DFT results

At the DFT-r2SCAN level, the (110) surface of orthorhombic AgCu₉ in #47 (4.2 Å film) shows a mean density of states in a window of roughly ±0.2 eV centred on E_F of 0.300 states/eV per atom.

According to DFT (LDA), a 2D slab of α-titanous chloride (2 layers) has a mean density of states in a window of roughly ±0.2 eV centred on E_F of 0.666 states/eV per atom, a spin polarization near the Fermi level of 98.85 % and a largest atomic spin magnetic moment of 0.901 μB.

At the DFT-PBEsol level, the (100) surface of Mg2Au2Ag in P4/mbm (11.2 Å film) shows a mean density of states in a window of roughly ±0.2 eV centred on E_F of 0.373 states/eV per atom.

At the DFT-r2SCAN level, the (100) surface of tetragonal Zr₂Co₂Sn in #127 (14.2 Å film) shows a mean density of states in a window of roughly ±0.2 eV centred on E_F of 0.702 states/eV per atom.

According to DFT-r2SCAN, the (112̄0) surface of rhombohedral BaAg₂Al in #166 (11.4 Å film) has a mean density of states in a window of roughly ±0.2 eV centred on E_F of 0.724 states/eV per atom.

At the DFT (LDA) level, rhombohedral YFeGe₂ in #166 (remark: not the ground state) shows a mean density of states in a window of roughly ±0.2 eV centred on E_F of 0.808 states/eV per atom, an average Fermi velocity of 3.102 10⁵ m/s and a largest atomic spin magnetic moment of 0.000 μB.

At the DFT-HSE06 level, Mg2Ir2Si in P4/mbm shows a mean density of states in a window of roughly ±0.2 eV centred on E_F of 0.320 states/eV per atom.

According to DFT-PBEsol, the (110) surface of MgRh5Zn4 in P4/mmm (6.4 Å film) has a mean density of states in a window of roughly ±0.2 eV centred on E_F of 1.040 states/eV per atom.